Computed values

* cubic K2TaNbO6 (Fm-3m): MACE-MPA-0 (machine-learned potential) Voigt–Reuss–Hill shear modulus 107.3 GPa, VRH Young's modulus 265.1 GPa, elastic stiffness c11 356.8 GPa, elastic stiffness c12 71.83 GPa, elastic stiffness c44 88.66 GPa, Poisson's ratio (Hill) 0.235
* trigonal MgTl2C2 (P-3m1): PET-OMat-S (machine-learned potential) formation energy from the elements 1.25 eV atom⁻¹